First-principles data

Within r2SCAN, AlFeU (#189) (remark: doubtful) is found to have a mean atomic volume of 17.1 Å³/atom.
SnSi6C2Ge5 (R3m) was studied in TM (remark: doubtful: it includes the strain energy of another functional's geometry), where its formation energy from the elements equals 0.25 eV per atom.
Ba2MgS3 (#164) was studied in PBEsol, where its bulk modulus B0 equals 53 GPa.
Within r2SCAN+SOC, BiLi6O8Ta (#42) (-2% strain applied along the [010] axis) is found to have a strain-induced change in total energy of 1.815 meV atom⁻¹ and a uniaxial stress (+ tensile, − compressive) of -3.056 GPa.
Within r2SCAN, Cd3AsCl3 (Pm) (remark: doubtful: two programs disagree under PBEsol) is found to have a β (conventional cell) of 99.21 degrees.
LuNiGa5 (P4/mmm) (+4.5% biaxial strain in the (001) plane) was studied in HSE06, where its computed energy band gap equals 0.00 eV.
Ta2TiW5 (#6) was studied in EAM (force field), where its bulk modulus B0 equals 238 GPa.
Measurements on AsSb (allemontite, R-3m) find a density of 6.2 g/cm³. Within r2SCAN+D3(BJ), AsSb (C2/m) is found to have a lattice constant a of 7.682 Å, a lattice parameter b of 4.045 Å, a cell length c of 7.008 Å, a ρ of 6.287 g/cm³, a mean NN distance of 2.621 Å and a β (conventional cell) of 107.4 degrees.
Within r2SCAN, Al2Rh2Sn (#164) (in the unit cell of Rh2In2Sn) is found to have a mean NN distance of 2.630 Å and an average of the 11 shortest interatomic distances from the Al site of 2.975 Å.
AlIr6Zr (#123) (+1% strain applied along the [001] axis) was studied in HSE06, where its mean atomic volume equals 14.6 Å³/atom.
In7Te (#225) was studied in MACE-MPA-0 (machine-learned potential), where its formation energy from the elements equals -0.05 eV per atom.
Mg3S3TeZn (#6) was studied in MACE-MPA-0 (machine-learned potential), where its formation energy from the elements equals -1.15 eV per atom.
In the lab, CrNNb (P4/nmm) shows a = 3.037, c = 7.391 Å (Z-phase). Z phase (CrNNb) was studied in r2SCAN, where its lattice constant a equals 3.006 Å, its cell length c equals 7.359 Å, its ρ equals 7.936 g/cm³, its mean NN distance equals 2.080 Å, its minimum distance from Nb to its nearest neighbors equals 2.147 Å and its d_max from Nb to its first coordination shell equals 2.326 Å.
BaLaTe2F (P4/nmm) was studied in PET-MAD-S 1.6+D3(BJ) (machine-learned potential), where its G_VRH equals 23.60 GPa, its E_VRH equals 59.36 GPa, its elastic stiffness coefficient c11 equals 83.34 GPa, its elastic stiffness coefficient c12 equals 27.60 GPa, its elastic stiffness coefficient c13 equals 24.98 GPa and its elastic stiffness coefficient c33 equals 54.03 GPa.
When AgGaS2 (I-42d) is measured, the Poisson's ratio is 0.37. AgGaS2 (R-3m) was studied in PBEsol, where its elastic stiffness coefficient c33 equals 272.9 GPa, its elastic stiffness coefficient c44 equals 2.74 GPa and its Voigt-Reuss-Hill Poisson ratio ν_VRH equals 0.392.
InKS2 (#5) was studied in r2SCAN0, where its computed minimum direct energy gap equals 4.332 eV.